Formula; Case; Theory; Displacement of Al from the lattice site [Å]
wurtzite zinc oxide; aluminum atom occupying a zinc lattice site (AlZn), in the q = +1 charge state; DFT (r2SCAN); 0.00